Calculated properties

We ran GGA-PBE on Zn₈Ag₅ (space group I-43m, cubic) (remark: doubtful: the k-mesh, or the interpolation on it, may be too coarse) and found that its D(E) averaged from about 0.4 eV below to about 0.4 eV above EF is 0.197 states/eV per atom. When Mo on the Ti site in ordered Hf₀.₇₅Ti₀.₂₅C (space group Pmmm, orthorhombic) (1 in 4) is calculated with GGA-PBE, the D(E) averaged from about 0.4 eV below to about 0.4 eV above EF is 0.211 states/eV per atom.